Simulation summary

formula, symmetry, system, theory, result
orthorhombic Ag2LuB6 (silver lutetium boride), #65, -, PET-OMAD-S (machine-learned potential), frequency of the highest optical mode at Γ in the computed cell 807.7 cm^-1
B4PN3, -, sheet, GFN1-xTB (tight binding), frequency of the highest optical mode at Γ in the computed cell 1221 cm^-1
body-centered tetragonal C, -, -, PET-OMat-S (machine-learned potential), frequency of the highest optical mode at Γ in the computed cell 1322 cm^-1
monoclinic Ti4N4SO, #8, -, DFT (PBE), frequency of the highest optical mode at Γ in the computed cell 837.6 cm^-1; Voigt–Reuss–Hill shear modulus 25.74 GPa; E_VRH 68.59 GPa
cubic ordered Sn0.125Si0.875, #215, -, DFT (PBE), frequency of the highest optical mode at Γ in the computed cell 470.5 cm^-1; mixing energy relative to Si and Sn in the Fd-3m structure 78.06 meV/atom
Al2BN3, -, 2D sheet, PBE+D4, frequency of the highest optical mode at Γ in the computed cell 1129 cm^-1
trigonal NaLiSeS, #156, -, PET-OMat-S (machine-learned potential), frequency of the highest optical mode at Γ in the computed cell 351.6 cm^-1
monoclinic LaAlO3 (lanthanum aluminum oxide), #12, -, DFT (PBEsol), frequency of the highest optical mode at Γ in the computed cell 684.2 cm^-1
cubic GaF3 (gallium fluoride), #221, -, DFT (PBEsol), frequency of the highest optical mode at Γ in the computed cell 687.4 cm^-1
cubic Bi7Si (bismuth silicide), #221, -, DFT (PBEsol), frequency of the highest optical mode at Γ in the computed cell 89.94 cm^-1
monoclinic ordered Sn0.5Ge0.5O2, #3, -, r2SCAN meta-GGA, frequency of the highest optical mode at Γ in the computed cell 893.3 cm^-1
tetragonal CaMgF4 (calcium magnesium fluoride), #109, -, DFT (PBE), frequency of the highest optical mode at Γ in the computed cell 477.1 cm^-1; mixing energy relative to MgF2 and CaF2 in the P42/mnm structure 32.11 meV/atom
hexagonal Y4SbAsS3, #187, -, DFT (PBEsol), frequency of the highest optical mode at Γ in the computed cell 346.0 cm^-1; mixing energy relative to Y4As2S3 and Y4Sb2S3 in the P-6m2 structure 13.88 meV/atom
orthorhombic HfTa3Se3O5, #25, -, MACE-MPA-0 (machine-learned potential), frequency of the highest optical mode at Γ in the computed cell 641.7 cm^-1
tetragonal Rb3KSe2Br12, #115, -, PET-OMat-S (machine-learned potential), frequency of the highest optical mode at Γ in the computed cell 210.3 cm^-1; mixing energy relative to K2SeBr6 and Rb2SeBr6 in the Fm-3m structure 0.267 meV/atom
tetragonal ordered Mg0.5Cd0.5F2, #123, -, DFT (PBEsol), frequency of the highest optical mode at Γ in the computed cell 454.7 cm^-1